First-principles data

When FeCuAl [P4/nmm] (compare: mixture) is calculated with LDA, the DFT-LDA bandgap E$_g$ is 0.00 eV.
We ran LDA on ordered TiGe$_{0.5}$Si$_{0.5}$ [P2$_1$/m] (compare: elements) and found that its DFT-LDA bandgap E$_g$ is 0.00 eV.
We ran LDA on Nb3AlC2 [P63/mmc] (compare: elements) and found that its DFT-LDA bandgap E$_g$ is 0.00 eV.
We ran LDA on Y$_2$CoSn$_6$ [Cmmm] (compare: mixture) and found that its DFT-LDA bandgap E$_g$ is 0.00 eV.